Simulation summary

[B2GP-PLYP-D3(BJ)//ωB97X-D3(BJ)] the gas-phase dissociative electron attachment e⁻ + VCp → V + Cp⁻ (remark: not checked against measurements; a ground state's spin is unsure): thermochemical threshold energy at 0 K = 1.66 eV
[PBE0-D3(BJ)//ωB97X-D3(BJ)] the gas-phase dissociative ionization e⁻ + SiOI2 → SiOI + I⁺ + 2 e⁻ (remark: not checked against measurements): thermochemical threshold energy at 0 K = 13.08 eV
[r2SCAN with a full core hole] amorphous InGaZnO4 of low density (4.75 g/cm³), O atom (of a hydroxyl; neighbours In at 2.12 Å (which has 5 O), In at 2.40 Å (5 O); H at 0.979 Å; 0.98 Å from the defect) at interstitial H (charge +1; as a hydroxyl; nearest metals In at 2.6 Å, In at 2.6 Å, In at 3.0 Å, Ga at 3.0 Å and Zn at 3.3 Å), 1 eV broadening, energy scale calibrated to ZnO's measured peak (remark: such values missed their lab check; a learned potential made the glass): onset of the O K-edge absorption (where the cross-section reaches 0.25 Mb) = 532.77 eV, centroid of the O K-edge absorption (over 528 to 548 eV) = 538.95 eV, peak energy of the O K-edge absorption (1st of 2 peaks) = 536.0 eV, peak energy of the O K-edge absorption (2nd of 2 peaks) = 538.4 eV
[rev-vdW-DF2 on r2SCAN+rVV10 geometries] Sb adatom on free-standing graphene with a tetravacancy (one C and its three nearest neighbours removed) (remark: not checked against measurements; leaving the opening costs more): barrier to pass through the sheet from where it lands = 2.05 eV
[LAK + Landauer transport] Ti on the Ni site at the (110) twin boundary in MnP-type NiSi, 2.94 solutes per nm² of boundary (remark: the same calculation in r2SCAN missed its lab check on pure metals' clean boundaries; may not be converged): specific resistance added to the clean boundary's = 1 fΩ m², specific resistance = 2.18 fΩ m², mean electron reflection probability = 56.7 %, Landauer conductance per area = 0.2595 ×10¹⁵ S/m²
[harmonic transition-state theory on rev-vdW-DF2] the reaction chain-C6* → 2 CCC* on Al-terminated Al3Ta(110), chain-C6: a chain of bare carbon atoms (remark: this method missed its lab check on barriers): log10 of the forward rate constant in s⁻¹ (200 °C) = 1.8, log10 of the forward rate constant in s⁻¹ (300 °C) = 3.8, log10 of the forward rate constant in s⁻¹ (400 °C) = 5.2, log10 of the backward rate constant in s⁻¹ (300 °C, per site at unit coverages) = -15.2
[optB88-vdW//rev-vdW-DF2] an adlayer of atomic Si on Ir(211), 1.09 nm² cell: mean formation energy per adsorbate (12.8 per nm², against SiH4(g) and H2(g)) = -1.15 eV
[transition-state theory on CCSD(T)//PBE0-D3(BJ)] gas-phase reaction GaMe2(NiPr2) → GaMe2(NHiPr) + propene (remark: not checked against measurements): log10 of the high-pressure rate constant in s⁻¹ (200 °C) = -17.5, log10 of the high-pressure rate constant in s⁻¹ (300 °C) = -12.1, log10 of the high-pressure rate constant in s⁻¹ (400 °C) = -8.3